Calculations on an adsorbed Rh atom on P-covered Rh(111) (P coverage 6.0 nm⁻²) (1.01 nm² of surface per periodic cell) with r²SCAN+rVV10//rev-vdW-DF2 (remark: the same calculation in rev-vdW-DF2 missed its lab check on clean surfaces; the surface itself rearranges; the slab's lower magnetic state isn't used) yield a formation energy (against Rh(s)) of 0.16 eV and a change in adsorption energy from the clean surface (positive if weaker) of -1.46 eV.

Calculations on CoCl adsorbed on Si-terminated CoSi2(111) precovered with 9.0 Cl per nm² (1.12 nm² cell) with r²SCAN+rVV10//rev-vdW-DF2 (remark: the same calculation in rev-vdW-DF2 missed its lab check on clean surfaces; the surface itself rearranges; the layer rearranges into a higher form than its reference, and a lower one may exist; may include a further rebuilding of the surface) yield a formation energy (against Co(s), HCl(g) and H2(g)) of 0.52 eV and a change in adsorption energy from the clean surface (positive if weaker) of 1.57 eV.

Calculations on O* on Mo(321) with 6.3 pre-adsorbed I* per nm² (1.11 nm² of surface per periodic cell) with rev-vdW-DF2 (remark: this method missed its lab check on clean surfaces) yield a formation energy (against H2O(g) and H2(g)) of -1.39 eV and a change in adsorption energy from the clean surface (positive if weaker) of 0.43 eV.

With r2SCAN meta-GGA, we obtain for Sb on Si's site near the interface of SiO2 on Si0.75Ge0.25(001) strained to Si (1.7 Å into the amorphous SiO2 from interface 1, at a site bonded to 4 O, Fermi level at the VBM of Si0.75Ge0.25, against rhombohedral Sb and Si) (remark: one site in one model; includes a wider rearrangement of the stack; not checked against measurements) a formation energy (charge +1) of 5.20 eV and a formation energy (charge 0) of 4.98 eV.

With HSE06 hybrid DFT, we obtain for C on Hf's site near the interface of monoclinic HfO2(001) on amorphous SiO2 (0.4 Å into the monoclinic HfO2 from interface 2, at a site bonded to 7 O, Fermi level at the VBM of monoclinic HfO2, against graphite and hcp Hf) (remark: one site in one model; includes a wider rearrangement of the stack; its depth differs with its charge; a hybrid's energy for a metal is a doubtful reference; not checked against measurements) a formation energy (charge -2) of 16.70 eV.

With r2SCAN meta-GGA, we obtain for a single O vacancy near where Al2O3 meets the Ga-terminated (001) face of GaAs (4.7 Å into the amorphous Al2O3 from interface 2, the lower cation-terminated (001) face of GaAs against Al2O3, at a site bonded to 4 Al, Fermi level at the VBM of GaAs, against O2 molecules) (remark: one site in one model; not checked against measurements) a formation energy (charge +1) of 6.18 eV and a formation energy (charge 0) of 6.93 eV.

Calculations on SiHI2 adsorbed on the O-precovered (12.9 nm⁻²), Si-terminated (112) surface of tetragonal WSi2 (1.24 nm² of surface per periodic cell) with rev-vdW-DF2 (remark: this method missed its lab check on clean surfaces; the surface itself rearranges; may include a further rebuilding of the surface) yield a formation energy (against HI(g), SiH4(g) and H2(g)) of -1.99 eV.

Calculations on SiHF adsorbed on Ir(100) with r²SCAN+rVV10//rev-vdW-DF2 (remark: the same calculation in rev-vdW-DF2 missed its lab check) yield a formation energy (against HF(g), SiH4(g) and H2(g)) of -3.47 eV.

Calculations on Zr(CH3CH(CH2)CH3)I3 adsorbed on Al-terminated D023-ZrAl3(110) with RPBE//rev-vdW-DF2 (remark: the same calculation in rev-vdW-DF2 missed its lab check) yield a formation energy (against Zr(s), CH4(g), HI(g) and H2(g)) of -1.50 eV.

With rev-vdW-DF2, we obtain for HCOO adsorbed on Ru(10-15) precovered with 1.2 chd per nm² (1.69 nm² cell, chd: 1,3-cyclohexadiene) (remark: this method missed its lab check on clean surfaces) a formation energy (against H2O(g), CH4(g) and H2(g)) of 0.21 eV.

With HSE06 hybrid DFT, we obtain for a near-interface Ga vacancy, Al2O3 on As-terminated (001) In0.5Ga0.5As (5.4 Å into the In0.5Ga0.5As from interface 1, the upper As-terminated (001) face of In0.5Ga0.5As against Al2O3, at a site bonded to 4 As, Fermi level at the VBM of In0.5Ga0.5As, against α-Ga) (remark: one site in one model; not converged with the cell's size; a hybrid's energy for a metal is a doubtful reference; not checked against measurements) a formation energy (charge -1) of 3.49 eV.

With optB88-vdW//rev-vdW-DF2, we obtain for SiH3SiH2 adsorbate on RuSi(110) in the CsCl structure, terminated by both Ru and Si, carrying 12.3 preadsorbed O per nm² (0.97 nm² of surface per periodic cell) (remark: the same calculation in rev-vdW-DF2 missed its lab check on clean surfaces; the surface itself rearranges; the layer rearranges into a lower form than its reference; the search may have missed a lower arrangement of the layer; may include a further rebuilding of the surface) a formation energy (against SiH4(g) and H2(g)) of -0.16 eV.

Calculations on interstitial H near the interfaces of the Si(110)/SiO2/HfO2 stack (6.5 Å into the Si from interface 1, the upper (110) face of Si against SiO2, bonded to 2 Si at charge +1, bonded to 1 Si at charge -1, Fermi level at the VBM of Si, against H2 molecules) with HSE06 hybrid DFT (remark: one site in one model; not checked against measurements) yield a formation energy (charge +1) of 0.86 eV, a formation energy (charge 0) of 1.84 eV and a formation energy (charge -1) of 2.43 eV.

With rev-vdW-DF2, we obtain for Hf(CH3O) adsorbed on the Hf/N-terminated HfN(100) surface (remark: this method missed its lab check) a formation energy (against Hf(s), CH4(g), H2O(g) and H2(g)) of 0.72 eV.

With HSE06 hybrid DFT, we obtain for SiO2/GaN(1-100) interface with a nearby nitrogen vacancy (0.5 Å into the GaN from interface 1, at a site bonded to 3 Ga + 1 Si, Fermi level at the VBM of GaN, against N2 molecules) (remark: one site in one model; the defect moves or rebonds away from this site; includes a wider rearrangement of the stack; not checked against measurements) a formation energy (charge +3) of -2.50 eV.

Calculations on Mo(N(CH3)2) adsorbed on Si-terminated Mo3Si(110) precovered with 14.8 Si per nm² (1.35 nm² of surface per periodic cell) with rev-vdW-DF2 (remark: this method missed its lab check on clean surfaces; the layer has a lower arrangement that the search missed) yield a formation energy (against Mo(s), CH4(g), NH3(g) and H2(g)) of 1.05 eV and a change in adsorption energy from the clean surface (positive if weaker) of -0.65 eV.